revTPSS run on SnSiGe2 (R3m, rhombohedral), +1.6% strain applied along the [0001] axis finished: cell volume per atom = 25.3 A^3/atom
B3LYP run on Sc2GaAl2Sb5 (Cm), Cm order with 50% unlike pairs finished: theoretical bandgap = 1.81 eV
optB88-vdW run on TaGa (P4/mmm, tetragonal) finished: cell volume per atom = 16.7 A^3/atom
RPBE run on NbWS4, 2D sheet, biaxial strain ε∥ = +2.4% finished: theoretical bandgap = 0.00 eV
PBEsol run on tin monoselenide (P4_2/mmc, tetragonal) finished: second-order elastic constant C44 = 0.66 GPa
MACE-MPA-0 (machine-learned potential) run on MgLaLuS4 (I4mm, tetragonal) finished: formation enthalpy = -1.62 eV per atom
r2SCAN run on copper gallium oxide (P3m1, trigonal) (remark: doubtful: it includes the strain energy of another functional's geometry) finished: formation enthalpy = -1.16 eV per atom
PBE run on HfTi3O8 (P2) finished: cell volume per atom = 11.0 A^3/atom